DFT results

RhCo<sub>3</sub>Ag<sub>2</sub> (P1, No. 1)
functional: r2SCAN
density of electronic states g(E) within roughly 0.4 eV on either side of the Fermi level: 0.735 states/eV per atom
DOS spin polarization near E<sub>F</sub>: -59.10 %
largest local spin magnetic moment μ<sub>spin</sub>: 2.117 Bohr magnetons

SrNi<sub>2</sub>Ga<sub>2</sub> (Cmme, No. 67)
functional: r2SCAN
density of electronic states g(E) within roughly 0.4 eV on either side of the Fermi level: 0.585 states/eV per atom

CaPt<sub>4</sub>Ga<sub>6</sub> (P-6m2, No. 187), Ag<sub>Pt</sub> center (10-fold site), substitution level 1/12
functional: GAM
density of electronic states g(E) within roughly 0.4 eV on either side of the Fermi level: 0.354 states/eV per atom

In<sub>2</sub>Al<sub>2</sub>NAs<sub>3</sub> (Amm2, No. 38)
functional: LDA
density of electronic states g(E) within roughly 0.4 eV on either side of the Fermi level: 0.194 states/eV per atom

Sc6GaZn (Amm2)
functional: PBEsol
density of electronic states g(E) within roughly 0.4 eV on either side of the Fermi level: 1.356 states/eV per atom

CaTi<sub>2</sub>O<sub>4</sub> (Cmcm, No. 63), Bi<sub>Ca</sub> center, substitution level 1/6
functional: HSE06
density of electronic states g(E) within roughly 0.4 eV on either side of the Fermi level: 0.114 states/eV per atom

In3GaP2Sb2 (R3m), Si substituting for Ga, 1 in 4
functional: LDA
density of electronic states g(E) within roughly 0.4 eV on either side of the Fermi level: 0.144 states/eV per atom

Ta<sub>2</sub>Se, v<sub>Ta</sub><sup>0</sup> center (13-fold site) in a sheet, periodic cell with 54 atoms
functional: optB88-vdW
density of electronic states g(E) within roughly 0.4 eV on either side of the Fermi level: 0.526 states/eV per atom

Cs<sub>2</sub>BiF<sub>6</sub> (P-3m1, No. 164), v<sub>F</sub><sup>0</sup> center, periodic cell with 27 atoms
functional: MS0
remark: doubtful: the average over energy may be far from the value at the Fermi level itself, and can even change the other way
density of electronic states g(E) within roughly 0.4 eV on either side of the Fermi level: 0.185 states/eV per atom

MgScNb2N4 (P2/m), C substituting for N (next to 2 Mg, 3 Nb and 1 Sc), 1 in 16
functional: HSE06
remark: doubtful: the cells may differ in a second way, such as a distortion that only some of them made, so their differences needn't come from the stated change
density of electronic states g(E) within roughly 0.4 eV on either side of the Fermi level: 0.100 states/eV per atom

HfNb<sub>2</sub>TiO<sub>8</sub> (C2, No. 5), v<sub>Nb</sub><sup>0</sup> center, periodic cell with 36 atoms
functional: vdW-DF-C09
density of electronic states g(E) within roughly 0.4 eV on either side of the Fermi level: 0.200 states/eV per atom
largest local spin magnetic moment μ<sub>spin</sub>: 0.002 Bohr magnetons

Cu7Al (Fm-3m), neutral Al vacancy, 32-atom cell
functional: MS-PBEl
density of electronic states g(E) within roughly 0.4 eV on either side of the Fermi level: 0.302 states/eV per atom

MgScTiS<sub>4</sub> (Imma, No. 74)
functional: PBEsol
density of electronic states g(E) within roughly 0.4 eV on either side of the Fermi level: 0.484 states/eV per atom
DOS spin polarization near E<sub>F</sub>: 41.40 %
G<sub>Hill</sub>: 22.80 GPa
polycrystalline Young's modulus (Hill): 62.02 GPa
largest local spin magnetic moment μ<sub>spin</sub>: 0.526 Bohr magnetons
ν (Hill average): 0.360

TiMoAl4 (I-4m2), neutral Al vacancy (next to 8 Al and 4 Ti), 48-atom cell
functional: SG4
density of electronic states g(E) within roughly 0.4 eV on either side of the Fermi level: 0.645 states/eV per atom

Sc<sub>8</sub>CN<sub>3</sub>S<sub>3</sub> (R-3m, No. 166)
functional: r2SCAN
density of electronic states g(E) within roughly 0.4 eV on either side of the Fermi level: 0.344 states/eV per atom

CaCuSn (P4/nmm, No. 129)
functional: r2SCAN+rVV10
density of electronic states g(E) within roughly 0.4 eV on either side of the Fermi level: 0.451 states/eV per atom